TaWMo2S8 [P3m1] | r2SCAN+D3(BJ) | density of states within about 0.4 eV of the Fermi level 0.177 states/eV per atom | shear modulus (Hill average) 38.87 GPa | Young's modulus (Hill average) 95.94 GPa | elastic constant C11 232.0 GPa | elastic constant C12 64.64 GPa | elastic constant C13 9.14 GPa
manganese nitride (MnN) [I4/mmm], (001) plane strained biaxially by +2% | HSE06 hybrid DFT | density of states within about 0.4 eV of the Fermi level 0.203 states/eV per atom | largest spin moment on one atom 3.583 μB [experiment: unstrained MnN (θ, tetragonally distorted rocksalt, I4/mmm): ordered moment 3.3 μB (for Mn, 298 K, neutron powder diffraction)]
intermetallic ReNiSn [P4̄3m] | MS0 | density of states within about 0.4 eV of the Fermi level 0.918 states/eV per atom | spin polarisation near the Fermi level 4.91 % | largest spin moment on one atom 0.396 μB
intermetallic MnPd₂ [Pnma] | r2SCAN meta-GGA | density of states within about 0.4 eV of the Fermi level 0.365 states/eV per atom | largest spin moment on one atom 4.180 μB [experiment: ordered moment 4 μB (orthorhombic, powder, for Mn, sample with 32 at% Mn, neutron diffraction)]